DFT results

Within r²SCAN+U shifted to the HSE06 gap, Sr3YFe2O8 (space group Cm) is found to have a c-axis refractive index at 589 nm of 1.92, a RI at 589 nm (along b) of 2.02 and an a-axis refractive index at 589 nm of 2.27.
Within r²SCAN shifted to the HSE06 gap, BaMg<sub>2</sub>Al<sub>2</sub>N<sub>4</sub> (space group Cm) is found to have a RI at 589 nm (along b) of 2.22, a principal refractive index at 589 nm (axis inclined 58° to c) of 2.28 and a refractive index at 589 nm for light polarized at 13° to a of 2.30.
Within r²SCAN+rVV10 shifted to the HSE06 gap, SrLaAuSe<sub>3</sub> (space group P2<sub>1</sub>/m) is found to have a refractive index n for 589 nm light polarised normal to (001) of 2.81, a RI at 589 nm (along b) of 2.85 and an a-axis refractive index at 589 nm of 3.09.
Within r²SCAN shifted to the HSE06 gap + spin-orbit coupling, PbBOF<sub>3</sub> (space group P2<sub>1</sub>/c) is found to have a principal refractive index at 589 nm (axis inclined 5° to c) of 1.79, a RI at 589 nm (along b) of 1.80 and a refractive index at 589 nm for light polarized almost perpendicular to the bc plane of 1.82.
Within r²SCAN shifted to the HSE06 gap, NaLi<sub>3</sub>Pb<sub>2</sub>O<sub>6</sub> (space group C2/m) is found to have an index of refraction at 589 nm almost perpendicular to the ab-plane of 2.07, a RI at 589 nm (along b) of 2.11 and a refractive index at 589 nm for light polarized at 5° to a of 2.13.
SrSnTe<sub>2</sub> (space group P4/mmm) was studied in r²SCAN+rVV10 shifted to the HSE06 gap, where its refractive index perpendicular to the c axis at 589 nm equals 4.09 and its c-axis refractive index at 589 nm equals 3.07.
Mg<sub>2</sub>SnSiP<sub>4</sub> (space group I-4) was studied in r²SCAN shifted to the HSE06 gap, where its refractive index perpendicular to the c axis at 589 nm equals 3.09 and its c-axis refractive index at 589 nm equals 3.17.
C<sub>32</sub>H<sub>28</sub>Cl<sub>2</sub>CuN<sub>4</sub>O<sub>2</sub> (space group P-1) was studied in r²SCAN+rVV10 shifted to the HSE06 gap, where its refractive index at 589 nm for light polarized at 39° to a equals 1.73, its principal refractive index at 589 nm (axis inclined 32° to c) equals 1.96 and its refractive index at 589 nm for light polarized at 53° to a equals 2.03.
Ca<sub>3</sub>Cu<sub>2</sub>O<sub>4</sub>Cl<sub>2</sub> (space group I4/mmm) was studied in r²SCAN shifted to the HSE06 gap, where its refractive index perpendicular to the c axis at 589 nm equals 2.42 and its c-axis refractive index at 589 nm equals 1.89.
Pu<sub>2</sub>ONBr (space group C2/m) was studied in r²SCAN shifted to the HSE06 gap, where its refractive index at 589 nm for light polarized at 56° to a equals 3.03, its RI at 589 nm (along b) equals 3.35 and its principal refractive index at 589 nm (axis inclined 22° to c) equals 3.78.
SrCrCmZrO6 (space group R3m) was studied in r²SCAN+U shifted to the HSE06 gap, where its refractive index perpendicular to the c axis at 589 nm equals 2.08 and its c-axis refractive index at 589 nm equals 2.10.
Within r²SCAN+rVV10 shifted to the HSE06 gap, SrIn4S7 (space group Pmmn) is found to have an a-axis refractive index at 589 nm of 2.60, a RI at 589 nm (along b) of 2.63 and a c-axis refractive index at 589 nm of 2.53.
AcOCl (space group P4/nmm) was studied in r²SCAN shifted to the HSE06 gap, where its refractive index perpendicular to the c axis at 589 nm equals 1.95 and its c-axis refractive index at 589 nm equals 1.94.
NaNpTe<sub>2</sub>O<sub>8</sub> (space group P-1) was studied in r²SCAN shifted to the HSE06 gap, where its refractive index at 589 nm for light polarized at 26° to b equals 2.05, its principal refractive index at 589 nm (axis inclined 37° to c) equals 2.13 and its refractive index at 589 nm for light polarized at 46° to a equals 2.58.
Within r²SCAN+U shifted to the HSE06 gap, FeGe(BO<sub>3</sub>)<sub>2</sub> (space group P-1) is found to have an index of refraction at 589 nm almost perpendicular to the ab-plane of 1.80, a refractive index at 589 nm for light polarized at 36° to b of 1.88 and a refractive index at 589 nm for light polarized at 6° to a of 1.89.
Within r²SCAN shifted to the HSE06 gap, CaRhF<sub>6</sub> (space group P312) is found to have a refractive index perpendicular to the c axis at 589 nm of 1.70 and a c-axis refractive index at 589 nm of 1.69.
Within r²SCAN+U shifted to the HSE06 gap, KCrF<sub>3</sub> (space group P4/mmm) is found to have a refractive index perpendicular to the c axis at 589 nm of 1.49 and a c-axis refractive index at 589 nm of 1.51.
C<sub>17</sub>H<sub>13</sub>NOS<sub>2</sub> (space group P-1) was studied in r²SCAN+rVV10 shifted to the HSE06 gap, where its principal refractive index at 589 nm (axis inclined 55° to c) equals 1.75, its refractive index at 589 nm for light polarized at 33° to a equals 2.12 and its principal refractive index at 589 nm (axis inclined 46° to c) equals 2.68.
Ti<sub>4</sub>V(PO<sub>4</sub>)<sub>6</sub> (space group R-3) was studied in r²SCAN+U shifted to the HSE06 gap, where its refractive index perpendicular to the c axis at 589 nm equals 1.92 and its c-axis refractive index at 589 nm equals 2.09.
KLi<sub>2</sub>Bi<sub>3</sub>S<sub>6</sub> (space group C2/m) was studied in r²SCAN shifted to the HSE06 gap + spin-orbit coupling, where its refractive index at 589 nm for light polarized at 31° to a equals 3.15, its principal refractive index at 589 nm (axis inclined 43° to c) equals 3.74 and its RI at 589 nm (along b) equals 3.86.
Within r²SCAN shifted to the HSE06 gap, AgCu<sub>2</sub>HS<sub>2</sub>O<sub>10</sub> (space group C2/m) is found to have a refractive index at 589 nm for light polarized at 18° to a of 2.54, a principal refractive index at 589 nm (axis inclined 11° to c) of 2.41 and a RI at 589 nm (along b) of 3.13.
Mg<sub>2</sub>SnI<sub>6</sub> (space group C2/m) was studied in r²SCAN+rVV10 shifted to the HSE06 gap, where its principal refractive index at 589 nm (axis inclined 35° to c) equals 2.36, its RI at 589 nm (along b) equals 2.43 and its refractive index at 589 nm for light polarized at 50° to a equals 2.48.
Within r²SCAN shifted to the HSE06 gap, Sc<sub>2</sub>Pd<sub>2</sub>BiSb (space group Pm) is found to have a refractive index at 589 nm for light polarized at 38° to a of 4.46, a RI at 589 nm (along b) of 4.47 and a principal refractive index at 589 nm (axis inclined 18° to c) of 4.47.
Within r²SCAN shifted to the HSE06 gap, MgNb<sub>2</sub>Ir<sub>3</sub>Sb<sub>3</sub> (space group Cc) is found to have a RI at 589 nm (along b) of 4.92, a refractive index at 589 nm for light polarized almost perpendicular to the bc plane of 4.93 and a principal refractive index at 589 nm (axis inclined 6° to c) of 5.20.